Computed values

Compound & Symmetry & System & Functional & Remark & Result \\
\hline
AlN:Zn,Ti (16.7 and 16.7 cat%, respectively), layered hexagonal structure with the layers fixed flat & - & ε$_{xx}$ = ε$_{yy}$ = -3% referred to the wurtzite phase's (0001) plane, one SQS realization, Al$_{32}$Zn$_{8}$Ti$_{8}$N$_{48}$ & HSE06 on r2SCAN+rVV10 geometries & not checked against measurements & ΔE vs. wurtzite film 564.3 meV per formula unit \\
O vacancy with 2 N in place of 2 O beside it near the interface of orthorhombic Hf0.5Zr0.5O2(100) on amorphous Al2O3 & - & 0.0 Å deep in a-Al$_{2}$O$_{3}$, measured from interface 1 & HSE06 & one site in one model; involves a charge at which two N have bonded as N2 or its anion & M$_{tot}$ (spin) for charge state +3 1 μB; largest Hirshfeld-projected spin on any one atom, an N atom, charge state +3 0.46 μB \\
amorphous Si$_{2}$N$_{2}$O with surface concentrations [NH$_{2}$] = 1.7 nm⁻², [OH] = 3.4 nm⁻² and [NH] = 3.4 nm⁻² & - & etch step (*N)(*O)2Si(NH2) + HF(g) + HF(g) → (*N)(*O)SiF(NH2) + *OH + HF(g) (HF breaking the Si-O back bond, with a second HF as the proton's relay), site: Si, initial bonds: O 1.63 Å, O 1.64 Å, N 1.71 Å, N 1.72 Å, bond broken: 1.63 Å, cell area: 1.18 nm² & RPBE//r2SCAN+rVV10 & not checked against measurements; its edge-sharing tetrahedra may be unusually reactive; one patch of a glass that a learned potential made; one site of one small amorphous model; the surface is metastable, as it has a lower form & reaction energy ΔE$_{r}$ (free reactants → free products) 0.01 eV; energy of the adsorbed products relative to the separated reactants -0.25 eV \\
fluorinated rutile SnO$_{2}$(110) surface with F coverage of 9.3 nm⁻² & - & ligand transfer F* + TiCl4 → Cl* + TiFCl3, which hands Cl to a top Sn atom (originally bonded to 5 O and 1 F), periodic surface cell, 1.29 nm² in area & r2SCAN+rVV10 & this method missed its lab check on barriers; a higher saddle may lie on the way; a more strongly bound state lies off this path; sensitive to the slab's thickness & overall barrier including desorption (largest rise from any state to a later one) 0.51 eV \\
ionization equilibrium [Ca(C$_{4}$H$_{4}$O$_{6}$)(H$_{2}$O)$_{5}$] + H$_{2}$O ⇌ H⁺ + [Ca(C$_{4}$H$_{4}$O$_{6}$)(OH)(H$_{2}$O)$_{5}$]⁻ in water & - & ligand, in any protonation state: L-tartrate & r2SCAN-D4/SMD//B3LYP-D4 with 12 explicit outer waters & the same calculation in ωB97M-V/SMD missed its lab check; the method's mean absolute error on like measurements is 2.6 log units & pK_a at 25 °C 10.6 \\
beta-N$_{4}$Si$_{3}$ & P6$_{3}$/m & H-Mg pair ($\mathrm{H_{i}}$–$\mathrm{Mg_{Si}}$), total spin moment of 1 μB in the 0 charge state and 0 μB in the -1 charge state, with a metastable structure in the 0 charge state & r²SCAN & depends on the cell's size; such barriers missed their lab check, and real ones can be far lower & ΔE$_{b}$ for hole capture, q = -1 (classical, from potential energy curves along the configuration coordinate) 0.00 eV; activation barrier for capture of a hole at charge -1, Marcus model 0.00 eV \\
HfO$_{4}$Si & I4$_{1}$/amd & La-F pair ($\mathrm{La_{Hf}}$–$\mathrm{F_{O}}$), charge -1, spin 1/2, about Cs symmetry, nucleus: Hf with 7 O at 2.07 to 2.22 Å and 1 F at 2.37 Å, 3.31 Å from the atom with the most spin & DD-PBE0 on HSE06 geometries & this charge is never the stable one; the isotropic part lacks core polarization & isotropic hyperfine coupling constant of ¹⁷⁷Hf 13.4 MHz; axial part (A∥ − A$_{iso}$)/2 of the ¹⁷⁷Hf hyperfine tensor 1.17 MHz \\
Ni$_{2}$Si & Pnma & Sc substituting for Ni, most stable of the symmetry-inequivalent sites, chemical-potential limits from the pure elements or the onset of spontaneous vacancies, other compounds neglected & optB86b-vdW on r2SCAN geometries & not checked against measurements & Sc impurity formation energy in the Ni-rich limit, referenced to bulk Sc 0.33 eV; Sc impurity formation energy in the Si-rich limit, referenced to bulk Sc -0.47 eV \\